{"formula": "cubic zinc selenide", "case": "Zn-site Sc, charge +1, atom: Se with 3 Zn at 2.50 Å and 1 Sc at 2.56 Å, 2.6 Å from the defect", "xc": "r2SCAN ΔSCF", "remark": "such values missed their lab check, which had only other elements", "Se 3d binding energy shift with respect to the pristine bulk [eV]": 0.44, "initial-state component of the selenium 3d XPS chemical shift, referenced to the defect-free host [eV]": 0.40, "core-hole screening component of the selenium 3d XPS chemical shift vs. the defect-free crystal [eV]": 0.04}
{"formula": "silicon", "sg": "Fd-3m", "case": "Ag_Si at a Lomer edge dislocation, Burgers vector 1/2⟨110⟩, line along ⟨110⟩, glide plane (001), core structure: 5/7 ring, one defect per 15.4 Å of line", "xc": "r²SCAN", "remark": "not checked against measurements; the crystal between the cell's cores is strongly sheared", "bulk defect level (+1/0) above E_v [eV]": 0.08, "bulk defect level (0/-1) above E_v [eV]": 0.55}
{"formula": "water-induced Ge–Ge bond scission in the GeH2(GeH3)-GeH3 cluster model of germanium in aqueous solution", "case": "no further explicit waters, etchant at 1 mol/L, direct path with no adduct", "xc": "PBE0-D3(BJ)/SMD//B3LYP-D4", "remark": "this method missed its lab check; ωB97M-V's barriers for Ge and SiGe are far above those from measured etch rates", "Gibbs free energy barrier at 25 °C (largest rise from the reactants or any preceding minimum) [kJ/mol]": 195.7, "log10 of the Eyring rate constant per bond (s⁻¹) in pure water at 25 °C": -21.5}
{"formula": "Mo(110) (clean surface)", "case": "surface Mo atom (bonded to 10 Mo, and to N of the adsorbate; 0.4 Å above the adsorbate-free surface's top heavy atom; one of 2 alike) beside intact adsorbed Mo(NtBu)2(NMe2)2, at a coverage of 0.65/nm²", "xc": "r2SCAN+rVV10", "remark": "at best metastable, as a reacted form is lower", "shortest Mo-Mo bond distance [Å]": 2.73, "length of the longest molybdenum–molybdenum bond [Å]": 3.32, "molybdenum–nitrogen bond distance to the adsorbate [Å]": 1.97}